First-principles data

crystal & space group & case & theory & remark & result \\
\hline
Al2 B1 Ga1 P4 & Amm2, No. 38 & point defect Zn$_{\mathrm{Al}}$, 1 of 8 replaced & r²SCAN & - & substitutional energy 1.36 eV \\
SrCa2Mg2Ga2 & R-3m & - & HSE06 & doubtful: it includes the strain energy of another functional's geometry & E$_{form}$ -0.28 eV per atom \\
Ag1 Ga2 Pt1 Sr1 & P4/nmm, No. 129 & (100) surface, 4.4 Å slab & r2SCAN-L & - & average DOS within approximately ±0.2 eV of the Fermi level 0.546 states/eV per atom \\
BaPtGa & P4/nmm & (100) surface, 11.6 Å film & r²SCAN & - & γ$_{surf}$ 0.67 J/m^2 \\